Calculated properties

Calculations on the reaction Cu(P(CH3)3)(Cp)* → Cu(cyclo[CCHCHCHCH])(P(CH3)3)* + H* on Al-terminated θ-CuAl2(001) precovered with 3.3 (Cp) per nm² (1.83 nm² cell) with optB88-vdW//rev-vdW-DF2 (remark: the same calculation in rev-vdW-DF2 missed its lab check on clean surfaces' barriers; the surface itself rearranges; the layer rearranges into a higher form than its reference, and a lower one may exist; the search may have missed a lower arrangement of the layer) yield an activation energy from the adsorbed reactant of 0.94 eV.
Calculations on the reaction Ru(dmbd)(CO)3* → Ru(CO)3* + dmbd* on Al-terminated RuAl(100) precovered with 14.9 Al per nm² (1.61 nm² cell, dmbd: 2,3-dimethylbutadiene) with r2SCAN+rVV10//rev-vdW-DF2 (remark: the same calculation in rev-vdW-DF2 missed its lab check on clean surfaces' barriers; the surface itself rearranges; an adsorbed state may be short-lived; the barrier may be far too high, as the path may not begin at the reactant's lowest pose; the layer is metastable; only an estimate, as no saddle converged; further bonds break past the saddle) yield an activation energy from the adsorbed reactant of 1.62 eV.
Calculations on H abstraction from adsorbed SiHOC(CF<sub>3</sub>)(CHC(CF<sub>3</sub>)(O)), giving SiOC(CF<sub>3</sub>)(CHC(CF<sub>3</sub>)(O))* + H*, on Rh(100) with optB88-vdW//rev-vdW-DF2 (remark: the same calculation in rev-vdW-DF2 missed its lab check; further bonds break past the saddle) yield an activation energy from the adsorbed reactant of 0.47 eV.
Calculations on the dissociation of SiI<sub>2</sub>N(C(CH<sub>3</sub>)(NCH<sub>3</sub>))(CH<sub>3</sub>)* into SiIN(C(CH<sub>3</sub>)(NCH<sub>3</sub>))(CH<sub>3</sub>)* and I* on Co/Si-terminated CoSi<sub>2</sub>(110) with rev-vdW-DF2 (remark: this method missed its lab check) yield an activation energy from the adsorbed reactant of 0.24 eV.
With r2SCAN+rVV10//rev-vdW-DF2, we obtain for surface decomposition of SiF<sub>3</sub>CH<sub>3</sub>* to SiF<sub>2</sub>CH<sub>3</sub>* + F* on the Si termination of Mo<sub>5</sub>Si<sub>3</sub>(110) (remark: the same calculation in rev-vdW-DF2 missed its lab check) an activation energy from the adsorbed reactant of 1.02 eV and an apparent activation energy relative to the gas-phase reactant of 0.67 eV.
With rev-vdW-DF2, we obtain for SiH<sub>2</sub>Cl<sub>2</sub>(ads) → SiH<sub>2</sub>Cl(ads) + Cl(ads) on Si-terminated IrSi(011), axes b < a < c, at an Si precoverage of 7.6 nm⁻² (1.57 nm² cell) (remark: this method missed its lab check on clean surfaces' barriers) an activation energy from the adsorbed reactant of 0.46 eV and an apparent activation energy relative to the gas-phase reactant of 0.02 eV.
Calculations on the reaction Ni(iPr-amd)2* → Ni(iPr-amd)* + iPr-amd* on Al/Ni-terminated NiAl(110) precovered with 12.2 Al per nm² (1.64 nm² cell, iPr-amd: N,N'-diisopropylacetamidinate) with RPBE//rev-vdW-DF2 (remark: the surface itself rearranges; the saddle has no imaginary mode on a rigid slab) yield an activation energy from the adsorbed reactant of 0.26 eV.
Calculations on the surface reaction BHF_ads → BF_ads + H_ads on single-crystal Ir(100) with RPBE//rev-vdW-DF2 (remark: the saddle is mainly another motion than the bond's breaking) yield an activation energy from the adsorbed reactant of 0.00 eV.
With RPBE//rev-vdW-DF2, we obtain for the surface reaction SiH<sub>2</sub>Cl<sub>2</sub>* → SiH<sub>2</sub>Cl* + Cl* on silicon-terminated Mo<sub>3</sub>Si(110) precovered with 3.7 PF<sub>3</sub>/nm² (1.35 nm² cell) (remark: the layer rearranges into a higher form than its reference, and a lower one may exist; an adsorbed state may be short-lived; the reactant is unbound in this method, so this means little) an activation energy from the adsorbed reactant of 0.79 eV.
Calculations on CH<sub>2</sub>N* → CH<sub>2</sub>* + N* over the clean Al-terminated D023-ZrAl<sub>3</sub>(110) surface with rev-vdW-DF2 (remark: this method missed its lab check) yield an activation energy from the adsorbed reactant of 1.33 eV.
With rev-vdW-DF2, we obtain for the reaction SiH4* → SiH3* + H* on Si-terminated tetragonal WSi2(112) precovered with 6.4 Br per nm² (1.24 nm² cell) (remark: this method missed its lab check on clean surfaces' barriers; the surface itself rearranges; the layer has a lower arrangement that the search missed) an activation energy from the adsorbed reactant of 0.81 eV.
Calculations on the reaction SiH* → H* + Si* on Si/Ti-terminated Ti5Si3(0001) with r2SCAN+rVV10//rev-vdW-DF2 (remark: the same calculation in rev-vdW-DF2 missed its lab check; run without spin, with rev-vdW-DF2's change with spin added; the program warned about an electronic state; the barrier may be too low, as DFT didn't follow the whole path) yield an activation energy from the adsorbed reactant of 0.23 eV.
With optB88-vdW//rev-vdW-DF2, we obtain for the reaction Ti(N(CH3)2)2Cl2* → Ti(CH3NCH2)(N(CH3)2)Cl2* + H* on Al-terminated γ-TiAl(110) precovered with 17.5 Al per nm² (1.37 nm² cell) (remark: the same calculation in rev-vdW-DF2 missed its lab check on clean surfaces' barriers; the barrier may be too high, as the path starts above the reactants' lowest state; the barrier may be too low, as DFT didn't follow the whole path) an activation energy from the adsorbed reactant of 0.82 eV, an apparent activation energy relative to the gas-phase reactant of -0.82 eV and a difference in gas-referenced transition-state energy between the covered and clean surfaces (covered − clean) of 0.16 eV.
Calculations on the reaction Ni(Me-amd)* → Ni* + Me-amd* on Si-terminated NiSi2(111) precovered with 15.6 Ni per nm² (1.15 nm² cell, Me-amd: N,N'-dimethylacetamidinate) with r2SCAN+rVV10//rev-vdW-DF2 (remark: the same calculation in rev-vdW-DF2 missed its lab check on clean surfaces' barriers; the saddle has no imaginary mode on a rigid slab) yield an activation energy from the adsorbed reactant of 0.62 eV and a reverse E<sub>a</sub> relative to isolated adsorbed products of 0.28 eV.
With RPBE//rev-vdW-DF2, we obtain for the transformation of surface-bound Ta(CH<sub>3</sub>O)<sub>4</sub>(NH<sub>3</sub>) into surface-bound Ta(CH<sub>3</sub>OH)(CH<sub>3</sub>O)<sub>3</sub>(NH<sub>2</sub>) on the nitrogen-terminated (10-11) face of epsilon-TaN an activation energy from the adsorbed reactant of 0.95 eV.
Calculations on the step SiFN(CH<sub>3</sub>)<sub>2</sub>* → N(CH<sub>3</sub>)<sub>2</sub>* + SiF* on the (131) surface of C54-TiSi<sub>2</sub> (a < b < c) with Si/Ti termination with RPBE//rev-vdW-DF2 yield an activation energy from the adsorbed reactant of 0.32 eV.
With RPBE//rev-vdW-DF2, we obtain for the conversion of adsorbed HCOOH to adsorbed COOH plus adsorbed hydrogen on Ru(0001) covered beforehand by 1.3 hfac per nm² (1.59 nm² cell, hfac: hexafluoroacetylacetonate) (remark: an adsorbed state may be short-lived) an activation energy from the adsorbed reactant of 0.65 eV.
Calculations on the reaction Al(C2H5)2Cl* → Al(C2H5)Cl* + C2H5* on Al-terminated Ni2Al3(10-11) with rev-vdW-DF2 (remark: this method missed its lab check) yield an activation energy from the adsorbed reactant of 0.19 eV and an apparent activation energy relative to the gas-phase reactant of -1.65 eV.
With rev-vdW-DF2, we obtain for SiH<sub>3</sub>CH<sub>3</sub>* → SiH<sub>2</sub>CH<sub>3</sub>* + H* over RuSi(110) in the CsCl structure type, Ru/Si-terminated, carrying 3.1 PF<sub>3</sub>/nm² (0.97 nm² cell) (remark: this method missed its lab check on clean surfaces' barriers; it may split as it lands) an activation energy from the adsorbed reactant of 0.28 eV.
Calculations on the elementary step Si<sub>2</sub>H<sub>6</sub>* → 2 SiH<sub>3</sub>* on a tetragonal MoSi<sub>2</sub>(112) slab with Si termination and 16.9 F/nm² preadsorbed (1.24 nm² cell) with rev-vdW-DF2 (remark: this method missed its lab check on clean surfaces' barriers; the surface itself rearranges; the layer has a lower arrangement that the search missed; the layer rearranges into a higher form than its reference, and a lower one may exist; may include a further rebuilding of the surface; only an estimate, as no saddle converged) yield an activation energy from the adsorbed reactant of 3.93 eV.
Calculations on Co(CH<sub>2</sub>CCH<sub>2</sub>)(CO)<sub>2</sub>(a) → Co(CH<sub>2</sub>CCH<sub>2</sub>)(CO)(a) + CO(a) on the cobalt (0001) surface with RPBE//rev-vdW-DF2 (remark: the saddle has no imaginary mode on a rigid slab; an earlier saddle may be higher; the top lies below the separated reactants or products) yield an activation energy from the adsorbed reactant of -0.19 eV.
Calculations on the reaction Co(iPr-amd)2* → Co(CH3CH(CH3)NC(CH3)NC(CH3)CH3)(iPr-amd)* + H* on Co/Si-terminated CoSi(100) precovered with 14.1 Si per nm² (1.56 nm² cell, iPr-amd: N,N'-diisopropylacetamidinate) with optB88-vdW//rev-vdW-DF2 (remark: the same calculation in rev-vdW-DF2 missed its lab check on clean surfaces' barriers; the surface itself rearranges; DFT didn't follow the whole path) yield an activation energy from the adsorbed reactant of 1.30 eV and an apparent activation energy relative to the gas-phase reactant of -1.27 eV.
With rev-vdW-DF2, we obtain for the reaction Zn(C2H5)2* → Zn(C2H5)* + C2H5* on Mo(110) precovered with 5.3 I per nm² (1.12 nm² cell) (remark: this method missed its lab check on clean surfaces' barriers) an activation energy from the adsorbed reactant of 0.10 eV, an apparent activation energy relative to the gas-phase reactant of -0.79 eV and a difference in gas-referenced transition-state energy between the covered and clean surfaces (covered − clean) of 0.86 eV.
Calculations on the reaction Ni(CH2CHCH2)(Cp)* → Ni(CH2CHCH2)* + (Cp)* on Ni-terminated δ-Ni2Si(100) (axes b < a < c) precovered with 22.9 Ni per nm² (1.05 nm² cell) with rev-vdW-DF2 (remark: this method missed its lab check on clean surfaces' barriers; an adsorbate's ring lies on the surface, and has nearly left its metal; an adsorbed state may be short-lived; the program warned about an electronic state) yield an activation energy from the adsorbed reactant of 0.26 eV.